First-principles data

Task: estimate the HSE result for K5Mo4O14F (space group C2/c).
Answer: computed bandgap 5.3 eV